Compound, Space group, Functional, Remark, B0 [GPa], experiment
gray tin (Sn), -, GGA-PBE, -, 36, bulk modulus = 42.5 GPa (semiconducting form)
ordered AlAs₀.₇₅P₀.₂₅, P-43m, GGA-PBE, -, 71, -
ordered CsSn₀.₅Ge₀.₅Br₀.₅Cl₂.₅, Pmmm, PET-OMat-S (machine-learned potential), -, 24, -
ordered BaSi₀.₅Ge₁.₅, Imm2, PET-MAD-S 1.6 (machine-learned potential), -, 42, -
BiSbSeTe₂, C2/m, MACE-MPA-0+D3(BJ) (machine-learned potential), -, 34, -
Ta₃WO₈, C2/m, MACE-MPA-0 (machine-learned potential), doubtful: it relaxed to a cell whose proportions differ from the given one's by over 8%, 203, -
InAs, -, optB88-vdW, -, 48, bulk modulus = 60 GPa (zincblende)
Pd₂Ni₃, C2/m, PET-OMat-S (machine-learned potential), -, 182, -
AgCuAl, Imm2, GGA-PBEsol, -, 129, -
MgSnGeO₅, Amm2, rigid-ion Morse (force field), -, 172, -
IrPtSi₂, P2₁/m, PET-MAD-S 1.6 (machine-learned potential), -, 175, -
ordered Sn₀.₅Ge₀.₅S₀.₅Te₀.₅, R3m, GGA-PBEsol, -, 46, -
H4MgCdO4, C2/m, PBE+D3(BJ), -, 54, -
ordered TlIn₀.₂₅Ga₀.₇₅Se₂, P-42m, PET-OMAD-S (machine-learned potential), -, 30, -
Pt3Au, Pm-3m, EAM (force field), -, 173, -
GaB₃P₄, P-43m, SevenNet-0 (machine-learned potential), -, 108, -
Pd, -, PET-MAD-S 1.6 (machine-learned potential), -, 174, "bulk modulus = 193.1 GPa (fcc, 298 K, derived from single-crystal elastic constants)"
Ba₂TiMnO₆, P4/mmm, MACE-MPA-0 (machine-learned potential), not the ground state, 150, -
ordered Al₀.₅In₀.₅GaO₃, R3, GGA-PBE, -, 184, -
ordered GaP₀.₈As₀.₂, Imm2, MACE-MPA-0 (machine-learned potential), -, 79, -
ordered Mg₀.₆Zn₀.₄O, C2/m, MACE-MPA-0 (machine-learned potential), -, 159, -
Al₆P₃SbAs₂, C2, PET-MAD-S 1.6 (machine-learned potential), -, 68, -
ordered Zn₀.₅Cd₀.₅Ga₂O₄, F-43m, DFT-LDA, -, 192, -
Ni2TaCo6Al3, Pmm2, MACE-MPA-0 (machine-learned potential), -, 179, -
Ba₂WTeO₈, I-4, SevenNet-0 (machine-learned potential), -, 54, -
NiBiP, Pca2₁, PET-OMat-S (machine-learned potential), -, 88, -
Si₂Ge₃C₇, Cm, PET-MAD-S 1.6 (machine-learned potential), -, 126, -
Pd₃Ni₄, R-3m, SevenNet-l3i5 (machine-learned potential), -, 182, -
BaSrCuO3, Imm2, SevenNet-0 (machine-learned potential), -, 87, -
Mg3Ag5, C222, PET-OMAD-S (machine-learned potential), -, 79, -
Na2TaNbO6, R3, SevenNet-0 (machine-learned potential), -, 111, -
VTaC₂, P4/mmm, GGA-PBE, -, 308, -